Computed values

K2CdSnS4 (C2), I substituting for S (site 2 of 2), 4.17% I; HSE; a-axis lattice constant: 9.767 Å; b: 9.270 Å; lattice constant c: 7.149 Å; average nearest-neighbor distance at the 2-coordinate dopant site: 3.060 Å; volume change per atom: 2.183 %
CdHg2S3 (Cc), Se_S center (site 3 of 3), 1 in 18; SCAN+rVV10 (remark: doubtful: it includes the strain energy of another functional's geometry); substitution energy E_sub: 0.1 eV
Sc5GeS4, (110) thin film, about 12 Å thick ({210} on the underlying cubic axes), with Lu for the outermost Sc; HSE; WF: 2.2 eV
MgCdTe2 (R3m), (11-20) surface, 9.2 Å film; HSE12; ionisation energy: 6.2 eV